First-principles data

FeRhGa2 (No. 225) by DFT-PBEsol → magnetic moment 0.00 μB per atom
ordered TiCu2In0.75Al0.25 (No. 221) by DFT-r2SCAN → magnetic moment 0.00 μB per atom
Ba2BiCoO5 (No. 139) by r²SCAN+U → magnetic moment 0.00 μB per atom
2H-BaNiO3 by DFT-r2SCAN → magnetic moment 0.00 μB per atom
B4CN4 (No. 167) by DFT-r2SCAN → magnetic moment 0.00 μB per atom
Y4Cu2MnFeO10 (No. 6) by r²SCAN+U → magnetic moment 0.00 μB per atom
CoGaTaS5 (No. 156) by HSE06+D3 (remark: the magnetic order is undecided) → magnetic moment 0.10 μB per atom
TiGeSb2S6 (No. 182) by optB86b-vdW → magnetic moment 0.00 μB per atom
Si3As2Se3 (R-3m) by r²SCAN+rVV10 → magnetic moment 0.00 μB per atom
CuAu2TiSe4 (P2/m) by r²SCAN+rVV10 → magnetic moment 0.00 μB per atom
Sc8FeRu3Cd4 (Pm-3m) by DFT-r2SCAN → magnetic moment 0.00 μB per atom
Sr3LaZrNb3O12 (No. 15) by DFT-r2SCAN → magnetic moment 0.01 μB per atom
Ta3MoNi8Ga4 (No. 221) by DFT-r2SCAN → magnetic moment 0.00 μB per atom
NaV3O6 (P-6) by DFT-r2SCAN (remark: the magnetic order is undecided) → magnetic moment 0.40 μB per atom
In6O8(O2) (No. 14) by DFT-r2SCAN → magnetic moment 0.00 μB per atom
(O2)Al2F8 (No. 80) by r²SCAN+rVV10 → magnetic moment 0.00 μB per atom
antiperovskite Mn3PtN (No. 221) by DFT-r2SCAN → magnetic moment 0.00 μB per atom
Gd2Zn2O5 (Pbcn) by DFT-r2SCAN → magnetic moment 0.00 μB per atom
BaCaSi (P-62m) by SCAN → magnetic moment 0.00 μB per atom
Cu2MoO5 (No. 15) by DFT-r2SCAN → magnetic moment 0.00 μB per atom
TiO2 (No. 164) by r²SCAN+rVV10 → magnetic moment 0.00 μB per atom
Zr2GeO6 (No. 15) by DFT-r2SCAN → magnetic moment 0.00 μB per atom
NaGaCr2O4 (No. 160) by r²SCAN+U (remark: the magnetic order is undecided) → magnetic moment 0.00 μB per atom
CaSiO2 (No. 74) by DFT-r2SCAN → magnetic moment 0.00 μB per atom
YZr2Te3 (No. 59) by r²SCAN+rVV10 → magnetic moment 0.00 μB per atom
Ni3AgAs3 (No. 176) by r²SCAN+rVV10 → magnetic moment 0.00 μB per atom
V5CrGa3N3 (P31m) by DFT-r2SCAN (remark: the magnetic order is undecided) → magnetic moment 0.03 μB per atom
Cu2RuS3 (Pca21) by r²SCAN+rVV10 → magnetic moment 0.00 μB per atom
NaTi3N4 (No. 166) by DFT-r2SCAN → magnetic moment 0.00 μB per atom
ordered Rb0.25K0.5Li0.25Ge0.75Si0.25 (No. 62) by DFT-r2SCAN → magnetic moment 0.00 μB per atom
NaSr2CrF8 (No. 14) by r²SCAN+U (remark: the magnetic order is undecided) → magnetic moment 0.25 μB per atom
SrInO2(NO2) (No. 2) by DFT-r2SCAN → magnetic moment 0.00 μB per atom